First-principles data

* β-N4Si3, arsenic-for-nitrogen substitution (AsN), 6h N site, q = -2, As off-site, no free-carrier scattering, 1×10²⁰ cm⁻³: PBEsol (partly with r²SCAN force constants) + T-matrix and Boltzmann transport (remark: the same calculation in r2SCAN missed its lab check on dopants that give free carriers; this method makes the pure crystal's conductivity far too high) mean rate of pure mass-difference scattering of phonons by defects at 2 THz 1.1 ns⁻¹, mean rate of pure mass-difference scattering of phonons by defects at 3 THz 15 ns⁻¹, mean rate of pure mass-difference scattering of phonons by defects at 4 THz 130 ns⁻¹, mean rate of pure mass-difference scattering of phonons by defects at 6 THz 100 ns⁻¹, mean rate of pure mass-difference scattering of phonons by defects at 8 THz 71 ns⁻¹, mean rate of pure mass-difference scattering of phonons by defects at 12 THz 52 ns⁻¹
* beta-Ga2O3 (space group C2/m), K on Ga's site, octahedral Ga site, charge -2, no free-carrier scattering, 1e20 defects/cm³: PBEsol (partly with r²SCAN force constants) + T-matrix and Boltzmann transport (remark: the same calculation in r2SCAN missed its lab check on dopants that give free carriers) mean rate of pure mass-difference scattering of phonons by defects at 1.5 THz 0.089 ns⁻¹, mean rate of pure mass-difference scattering of phonons by defects at 2 THz 0.33 ns⁻¹, mean rate of pure mass-difference scattering of phonons by defects at 3 THz 1.3 ns⁻¹, mean rate of pure mass-difference scattering of phonons by defects at 4 THz 9.2 ns⁻¹, mean rate of pure mass-difference scattering of phonons by defects at 6 THz 21 ns⁻¹
* GaInO4Zn (space group R3m, no. 160), calcium-for-zinc substitution (CaZn), ordered approximant, 1×10²⁶ neutral defects/m³: PBEsol (partly with r²SCAN force constants) + T-matrix and Boltzmann transport (remark: the same calculation in r2SCAN missed its lab check; the real, disordered material conducts heat much less well) mean rate of pure mass-difference scattering of phonons by defects at 1.5 THz 0.085 ns⁻¹, mean rate of pure mass-difference scattering of phonons by defects at 2 THz 0.33 ns⁻¹
* wurtzite InN (space group P63mc), V on In's site, charge +2, no free-carrier scattering, 1e20 defects/cm³: PBEsol (partly with r²SCAN force constants) + T-matrix and Boltzmann transport (remark: the same calculation in r2SCAN missed its lab check on dopants that give free carriers; the change in the bonds probably reaches beyond the atoms calculated; from a small supercell, whose images affect the defect strongly; the host's gap nearly or wholly closes in this functional) mean rate of pure mass-difference scattering of phonons by defects at 0.5 THz 0.0065 ns⁻¹, mean rate of pure mass-difference scattering of phonons by defects at 1 THz 0.10 ns⁻¹, mean rate of pure mass-difference scattering of phonons by defects at 1.5 THz 0.50 ns⁻¹, mean rate of pure mass-difference scattering of phonons by defects at 2 THz 1.6 ns⁻¹, mean rate of pure mass-difference scattering of phonons by defects at 3 THz 15 ns⁻¹, mean rate of pure mass-difference scattering of phonons by defects at 4 THz 38 ns⁻¹
* MgO (space group Fm-3m), V on Mg's site, charge +1, 2 unpaired electrons, no free-carrier scattering, 1e20 defects/cm³: r²SCAN + T-matrix and Boltzmann transport (remark: this method missed its lab check on dopants that give free carriers; leaves out scattering by the defect's spin or reorientation) mean rate of pure mass-difference scattering of phonons by defects at 2 THz 0.12 ns⁻¹, mean rate of pure mass-difference scattering of phonons by defects at 3 THz 0.80 ns⁻¹, mean rate of pure mass-difference scattering of phonons by defects at 4 THz 3.8 ns⁻¹, mean rate of pure mass-difference scattering of phonons by defects at 6 THz 77 ns⁻¹, mean rate of pure mass-difference scattering of phonons by defects at 8 THz 47 ns⁻¹, mean rate of pure mass-difference scattering of phonons by defects at 12 THz 16 ns⁻¹
* zinc-blende GeSi, cobalt-for-germanium substitution (CoGe), modeled as ordered, uncharged defects at 1E20/cm³, 1 unpaired e⁻ each: HSE06 (partly with r²SCAN force constants) + T-matrix and Boltzmann transport (remark: the same calculation in r2SCAN missed its lab check; leaves out scattering by the defect's spin or reorientation; rough, as its electronic state depends on the k-points; the real, disordered material conducts heat much less well) mean rate of pure mass-difference scattering of phonons by defects at 0.5 THz 0.00033 ns⁻¹, mean rate of pure mass-difference scattering of phonons by defects at 1 THz 0.0057 ns⁻¹, mean rate of pure mass-difference scattering of phonons by defects at 1.5 THz 0.032 ns⁻¹, mean rate of pure mass-difference scattering of phonons by defects at 2 THz 0.13 ns⁻¹, mean rate of pure mass-difference scattering of phonons by defects at 3 THz 1.8 ns⁻¹, mean rate of pure mass-difference scattering of phonons by defects at 4 THz 4.3 ns⁻¹
* GaSb-I, hydrogen-for-antimony substitution (HSb), zero net charge, vacancy-interstitial-type complex with hydrogen off-center, concentration 1x10^20 cm^-3: PBEsol (partly with r²SCAN force constants) + T-matrix and Boltzmann transport (remark: the same calculation in r2SCAN missed its lab check; from a small supercell, whose images affect the defect strongly; the host's gap nearly or wholly closes in this functional; rough, as an atom is too loosely held to be harmonic) mean rate of pure mass-difference scattering of phonons by defects at 0.5 THz 0.062 ns⁻¹, mean rate of pure mass-difference scattering of phonons by defects at 1 THz 1.1 ns⁻¹, mean rate of pure mass-difference scattering of phonons by defects at 1.5 THz 9.4 ns⁻¹, mean rate of pure mass-difference scattering of phonons by defects at 2 THz 37 ns⁻¹, mean rate of pure mass-difference scattering of phonons by defects at 3 THz 21 ns⁻¹
* bixbyite In2O3 (space group Ia-3, no. 206), gadolinium-for-indium substitution (GdIn), 1 × 10²⁰ cm⁻³ neutral defects on C2 indium sites: PBEsol (partly with r²SCAN force constants) + T-matrix and Boltzmann transport (remark: the same calculation in r2SCAN missed its lab check) mean rate of pure mass-difference scattering of phonons by defects at 0.5 THz 0.0024 ns⁻¹, mean rate of pure mass-difference scattering of phonons by defects at 1 THz 0.041 ns⁻¹, mean rate of pure mass-difference scattering of phonons by defects at 1.5 THz 0.24 ns⁻¹, mean rate of pure mass-difference scattering of phonons by defects at 2 THz 1.1 ns⁻¹, mean rate of pure mass-difference scattering of phonons by defects at 3 THz 8.6 ns⁻¹, mean rate of pure mass-difference scattering of phonons by defects at 4 THz 12 ns⁻¹